First-principles data

TiAlN2 [I4_1/amd, No. 141], Mn on the N site, alloy with ordered site occupancies by RPBE on r²SCAN geometries (remark: not checked against measurements) => E_sol(Mn) vs. bulk Mn and N2 7.65 eV